Simulation summary

## cubic BN, 10 GPa
GW (G0W0 from PBE) results
calculated VBM–CBM gap: 6.09 eV
experiment: BN (cubic, F-43m) at ambient pressure: band gap 6.36 eV (indirect)